Simulation summary

Within LAK ΔSCF on r²SCAN geometries, an O atom (neighbours Ga at 1.87 Å (which has 4 O), Ga at 1.89 Å (4 O), Zn at 1.99 Å (4 O)) in amorphous Ga-Zn-O with Ga:Zn = 2:1 (melt-quench model no. 8, without defects) (remark: not checked against measurements; a learned potential made the glass) is found to have a ΔBE(O 1s) relative to the O mean in the defect-free film of 0.19 eV.

Within rev-vdW-DF2, a heterostructure of monolayer BN on polar monolayer CuBiP<sub>2</sub>Se<sub>6</sub> (√7×√7 on 1×1 coincidence cells with 19° rotation, polar layer strained, dipole flipped from away from BN to toward it) (remark: not checked against measurements; sensitive to the choice of valence shells) is found to have a ΔE of -0.69 meV/Å^2.